Mo1 S5 V1 (space group I4mm, #107)
functional: PBE
density: 2.383 g/cm³
mean distance to the nearest neighbour: 2.219 Å
lattice constant a: 6.251 Å
lattice constant c: 10.96 Å
mean distance from the S site to its 2 nearest neighbours: 2.260 Å

rock-salt niobium nitride
functional: PBEsol
density: 8.465 g/cm³
mean distance to the nearest neighbour: 2.189 Å
lattice constant a: 4.378 Å
mean distance from the Nb site to its 6 nearest neighbours: 2.189 Å
experiment: density = 8.4 g/cm³ (NaCl type), a = 4.41 Å (NaCl type (B1))

cristobalite-type boron arsenate (space group I-4, #82)
functional: PBE
density: 3.458 g/cm³
mean distance to the nearest neighbour: 1.519 Å
lattice constant a: 4.577 Å
lattice constant c: 6.862 Å
mean distance from the B site to its 4 nearest neighbours: 1.480 Å
experiment: density = 3.64 g/cm³, a = 4.459, c = 6.796 Å (tetragonal)

LaLuNb2O8 (space group C2)
functional: LDA
density: 7.096 g/cm³
mean distance to the nearest neighbour: 1.952 Å
lattice constant a: 7.004 Å
lattice constant b: 10.94 Å
lattice constant c: 5.050 Å
β of the conventional cell: 130.6 °